First-principles data

When the (001) surface of IrPS (space group P21/c) is calculated with r2SCAN meta-GGA, the work function is 4.88 eV.